{"formula": "Mg2CdSe2Te", "sg": "Cmc21", "case": "-2% uniaxial strain along [100]", "xc": "PBEsol", "static dielectric constant κ": 8.6}
{"formula": "scheelite calcium tungsten oxide", "case": "(001) biaxial strain, ε = +0.75%", "xc": "r2SCAN", "static dielectric constant κ": 10.4, "measured": "unstrained CaWO4 (I41/a): static permittivity 10 (ceramic, microwave frequency)"}